amorphous In-Zn oxide (In:Zn = 2:1), Zn atom (bonded to 4 O; 3.68 Å from the defect) at interstitial H (charge -1; as H on metal; nearest metals In at 1.8 Å, In at 1.9 Å, In at 3.0 Å, In at 3.4 Å and Zn at 3.7 Å) | DFT-r2SCAN (remark: not checked against measurements; a learned potential made the glass; usually not the lowest form at this charge; includes a lasting rearrangement of the glass; without the cell's charged background, about 0.2 eV higher per unit of positive charge; with the core hole its sign may differ) | initial-state chemical shift of the Zn 1s binding energy from its mean in the defect-free film 0.26 eV | initial-state Zn 1s core-level shift (CLS) from the same atom's binding energy in the pristine structure 0.23 eV
non-crystalline In–Ga–Zn oxide with [In]:[Ga]:[Zn] = 2:1:3, Zn atom (bonded to 4 O; 3.35 Å from the defect) at an O vacancy holding one H (charge +1; as H on metal; the missing O was bonded to 3 In; nearest metals In at 2.1 Å, In at 2.2 Å, In at 2.6 Å, Ga at 2.7 Å and Ga at 3.2 Å) | DFT-r2SCAN (remark: not checked against measurements; a learned potential made the glass; without the cell's charged background, about 0.2 eV higher per unit of positive charge; with the core hole its sign may differ) | initial-state chemical shift of the Zn 1s binding energy from its mean in the defect-free film -0.13 eV | initial-state Zn 1s core-level shift (CLS) from the same atom's binding energy in the pristine structure 0.14 eV